First-principles data

HfO2 in Pca21, Si on Hf's site next to Ti on Hf's site, charge -3, spin 3/2, about C1 symmetry, nucleus: Hf with 7 O at 2.09 to 2.19 Å, 3.91 Å from the atom with the most spin by PBEsol on HSE06 geometries (remark: hardly checked against measurements for such a metal; a state with opposed spins is lower; the ground state is unsure; the electron may be partly the host's own; the isotropic part lacks core polarization) => A_iso(¹⁷⁷Hf) 4.83 MHz, ¹⁷⁷Hf dipolar HFC A_dip (A∥ = A_iso + 2A_dip) 0.23 MHz